Simulation summary

r2SCAN+rVV10 gives HgHI [C2] an EFG V$_{zz}$ (Hg) of -31.8 ×10²¹ V/m², an asymmetry parameter η of the Hg EFG tensor of 0.45, a magnitude of C$_{Q}$(Hg) of 298 MHz and a highest NQR transition frequency for Hg of 154 MHz.

r2SCAN predicts that Ti$_{4}$AuGaN$_{2}$ [P$\bar{6}$m2] has an EFG V$_{zz}$ (Au) of -36.5 ×10²¹ V/m², an asymmetry parameter η of the Au EFG tensor of 0.00, a magnitude of C$_{Q}$(Au) of 483 MHz and a highest NQR transition frequency for Au of 242 MHz.

r2SCAN predicts that Ti$_{2}$AuIn [Pmmn] has an EFG V$_{zz}$ (Au) of -8.35 ×10²¹ V/m² and an asymmetry parameter η of the Au EFG tensor of 0.83.

r2SCAN predicts that Pt$_{2}$GaSn [P$\bar{6}$m2] has an EFG V$_{zz}$ (Pt) of -27.1 ×10²¹ V/m² and an asymmetry parameter η of the Pt EFG tensor of 0.00.

r2SCAN gives Sc$_{4}$CoRh$_{2}$Au [R$\bar{3}$m] an EFG V$_{zz}$ (Au) of -1.50 ×10²¹ V/m², an asymmetry parameter η of the Au EFG tensor of 0.00, a magnitude of C$_{Q}$(Au) of 19.8 MHz and a highest NQR transition frequency for Au of 9.89 MHz.

r2SCAN predicts that Zr$_{4}$AgAuC$_{2}$ [Amm2] has an EFG V$_{zz}$ (Au) of 18.2 ×10²¹ V/m², an asymmetry parameter η of the Au EFG tensor of 0.40, a magnitude of C$_{Q}$(Au) of 240 MHz and a highest NQR transition frequency for Au of 123 MHz.

r2SCAN+rVV10 gives Ba2AuAs2 [C2/m] an EFG V$_{zz}$ (Au) of 45.0 ×10²¹ V/m², an asymmetry parameter η of the Au EFG tensor of 0.31, a magnitude of C$_{Q}$(Au) of 595 MHz and a highest NQR transition frequency for Au of 302 MHz.

r2SCAN+rVV10 gives Ba$_{6}$Pd$_{2}$Cu [C2/m] an EFG V$_{zz}$ (Pd) of -1.56 ×10²¹ V/m², an asymmetry parameter η of the Pd EFG tensor of 0.08, a magnitude of C$_{Q}$(Pd) of 25.0 MHz, a highest NQR transition frequency for Pd of 7.48 MHz, an EFG V$_{zz}$ (Cu) of -0.75 ×10²¹ V/m² and an asymmetry parameter η of the Cu EFG tensor of 0.64.

r2SCAN predicts that Mg$_{2}$PtAl$_{3}$ [P6$_{3}$/mmc] has an EFG V$_{zz}$ (Pt) of -18.7 ×10²¹ V/m² and an asymmetry parameter η of the Pt EFG tensor of 0.00.

r2SCAN predicts that Ca3LaAu4 [Im-3m] has an EFG V$_{zz}$ (Au) of 7.91 ×10²¹ V/m², an asymmetry parameter η of the Au EFG tensor of 0.00, a magnitude of C$_{Q}$(Au) of 105 MHz and a highest NQR transition frequency for Au of 52.3 MHz.

r2SCAN predicts that AgAu7Zn2 [I4/mmm] has an EFG V$_{zz}$ (Ag) of 0.34 ×10²¹ V/m².

r2SCAN predicts that Zr$_{3}$PdPt$_{2}$Al$_{3}$ [P$\bar{6}$2m] has an EFG V$_{zz}$ (Pt) of 32.7 ×10²¹ V/m² and an asymmetry parameter η of the Pt EFG tensor of 0.00.

r2SCAN predicts that Ti$_{2}$AuGa$_{3}$ [Imm2] has an EFG V$_{zz}$ (Au) of 6.68 ×10²¹ V/m² and an asymmetry parameter η of the Au EFG tensor of 0.23.

r2SCAN predicts that CaLa4Y2 [R-3m] has an EFG V$_{zz}$ (Ca) of -0.60 ×10²¹ V/m², an asymmetry parameter η of the Ca EFG tensor of 0.00, a magnitude of C$_{Q}$(Ca) of 0.596 MHz, a highest NQR transition frequency for Ca of 0.128 MHz, an EFG V$_{zz}$ (Y) of 3.83 ×10²¹ V/m² and an asymmetry parameter η of the Y EFG tensor of 0.00.

r2SCAN predicts that Ce$_{2}$AuSi$_{3}$ [P$\bar{6}$m2] has an EFG V$_{zz}$ (Au) of 32.2 ×10²¹ V/m², an asymmetry parameter η of the Au EFG tensor of 0.00, a magnitude of C$_{Q}$(Au) of 426 MHz and a highest NQR transition frequency for Au of 213 MHz.

r2SCAN predicts that Sc3Mg3Pt2 [P-62m] has an EFG V$_{zz}$ (Pt) of 23.5 ×10²¹ V/m² and an asymmetry parameter η of the Pt EFG tensor of 0.00.

r2SCAN predicts that Rh$_{5}$Pt$_{4}$Ga$_{4}$ [I4/m] has an EFG V$_{zz}$ (Pt) of -4.73 ×10²¹ V/m² and an asymmetry parameter η of the Pt EFG tensor of 0.60.

r2SCAN predicts that Sr$_{2}$CaIr [Pnma] has an EFG V$_{zz}$ (Ir) of 5.83 ×10²¹ V/m², an asymmetry parameter η of the Ir EFG tensor of 0.34, a magnitude of C$_{Q}$(Ir) of 115 MHz and a highest NQR transition frequency for Ir of 58.6 MHz.

r2SCAN predicts that Sr2PtZn2 [C2/m] has an EFG V$_{zz}$ (Pt) of 18.7 ×10²¹ V/m² and an asymmetry parameter η of the Pt EFG tensor of 0.66.

r2SCAN gives Sr2AuGa4Ge3 [P-4m2] an EFG V$_{zz}$ (Au) of -15.4 ×10²¹ V/m² and an asymmetry parameter η of the Au EFG tensor of 0.00.

r2SCAN gives CaIrIn$_{5}$ [P4/mmm] an EFG V$_{zz}$ (Ir) of 2.24 ×10²¹ V/m², an asymmetry parameter η of the Ir EFG tensor of 0.00, a magnitude of C$_{Q}$(Ir) of 44.3 MHz and a highest NQR transition frequency for Ir of 22.1 MHz.

r2SCAN gives Mg$_{4}$Ag$_{3}$Au [R$\bar{3}$m] an EFG V$_{zz}$ (Au) of 0.72 ×10²¹ V/m², an asymmetry parameter η of the Au EFG tensor of 0.00, a magnitude of C$_{Q}$(Au) of 9.52 MHz and a highest NQR transition frequency for Au of 4.76 MHz.

r2SCAN predicts that PtZn$_{6}$Ga$_{12}$ [R$\bar{3}$] has an EFG V$_{zz}$ (Pt) of 20.1 ×10²¹ V/m² and an asymmetry parameter η of the Pt EFG tensor of 0.00.

r2SCAN+U+rVV10 predicts that Tl$_{2}$CuHgBr$_{6}$ [C2/m] has an EFG V$_{zz}$ (Hg) of -47.2 ×10²¹ V/m², an asymmetry parameter η of the Hg EFG tensor of 0.16, a magnitude of C$_{Q}$(Hg) of 442 MHz and a highest NQR transition frequency for Hg of 222 MHz.

r2SCAN gives Hf$_{4}$IrCu [P4/mmm] an EFG V$_{zz}$ (Ir) of -9.80 ×10²¹ V/m², an asymmetry parameter η of the Ir EFG tensor of 0.00, a magnitude of C$_{Q}$(Ir) of 193 MHz and a highest NQR transition frequency for Ir of 96.7 MHz.

r2SCAN predicts that TiPt$_{2}$Au [P4/mmm] has an EFG V$_{zz}$ (Au) of 14.6 ×10²¹ V/m², an asymmetry parameter η of the Au EFG tensor of 0.00, a magnitude of C$_{Q}$(Au) of 193 MHz and a highest NQR transition frequency for Au of 96.4 MHz.

r2SCAN gives SrAgAu [Pnma] an EFG V$_{zz}$ (Au) of 17.3 ×10²¹ V/m², an asymmetry parameter η of the Au EFG tensor of 0.33, a magnitude of C$_{Q}$(Au) of 229 MHz and a highest NQR transition frequency for Au of 117 MHz.

r2SCAN+rVV10 gives CsAuBr2Cl6 [P1] an EFG V$_{zz}$ (Au) of -2.23 ×10²¹ V/m² and an asymmetry parameter η of the Au EFG tensor of 0.66.

r2SCAN predicts that La$_{4}$PtAgAu$_{2}$ [R$\bar{3}$m] has an EFG V$_{zz}$ (Pt) of 8.02 ×10²¹ V/m², an asymmetry parameter η of the Pt EFG tensor of 0.00, an EFG V$_{zz}$ (Au) of 3.55 ×10²¹ V/m² and an asymmetry parameter η of the Au EFG tensor of 0.00.

r2SCAN gives Pt$_{6}$Ga$_{8}$Ge [R$\bar{3}$] an EFG V$_{zz}$ (Pt) of -1.38 ×10²¹ V/m² and an asymmetry parameter η of the Pt EFG tensor of 0.89.

r2SCAN gives Yb$_{2}$RhIrO$_{6}$ [C2/m] an EFG V$_{zz}$ (Ir) of -16.4 ×10²¹ V/m², an asymmetry parameter η of the Ir EFG tensor of 0.04, a magnitude of C$_{Q}$(Ir) of 323 MHz and a highest NQR transition frequency for Ir of 162 MHz.

r2SCAN predicts that Sc$_{3}$PtSi$_{3}$ [Pnma] has an EFG V$_{zz}$ (Pt) of 6.80 ×10²¹ V/m² and an asymmetry parameter η of the Pt EFG tensor of 0.40.